We ran RPBE + defect scattering theory on an iridium self-interstitial in hexagonal IrAl$_{3}$ (P6$_{3}$/mmc) (remark: not checked against measurements; the lattice has imaginary phonons in one or more functionals; may not be converged with the cell's size; a host atom left its site as it relaxed; may depend on the cell's size) and found that its residual resistivity in the dilute limit (averaged over directions) is 74.4 μΩ cm per at.%.
When oxygen interstitial in a-InGaZnO$_{4}$ (at a site where it rests at charge 0 as a peroxide ion, with O bonded to In at 2.15 Å, Ga at 2.20 Å, In at 2.30 Å, and O bonded to Ga at 1.95 Å, Zn at 2.13 Å, Fermi level at the conduction band minimum, against ½O2) is calculated with HSE06 hybrid DFT (remark: a learned potential made the glass; not checked against measurements, and a related check on crystals missed; a single hole may be bound too weakly; one site in one model; includes a lasting rearrangement of the glass), the formation energy (charge -1) is 0.94 eV.
We ran PBEsol ΔSCF on r2SCAN geometries on a defect pair of tin substituting for hafnium and nitrogen substituting for oxygen in monoclinic hafnium dioxide (charge -1, on the O site with 4 Hf at 2.14 to 2.25 Å, atom: Hf with 6 O at 2.06 to 2.26 Å and 1 N at 2.19 Å, 2.2 Å from the defect) (remark: such values missed their lab check, which had only other elements; the frozen core may make Hf's shifts 10 to 20% too large) and found that its core-level Hf 4f binding-energy shift (relative to the perfect crystal) is -0.60 eV.
When *CH$_{3}$OH → *CH$_{3}$O + *H on CH$_{2}$CHCH$_{2}$*-precovered Rh(111), 3.0 CH$_{2}$CHCH$_{2}$* nm⁻² (periodic surface cell of 1.01 square nanometres) is calculated with optB88-vdW//rev-vdW-DF2 (remark: the same calculation in rev-vdW-DF2 missed its lab check on clean surfaces' barriers; any barrier to entering the layer is left out), the energy of the transition state relative to the gas-phase reactant is 0.14 eV.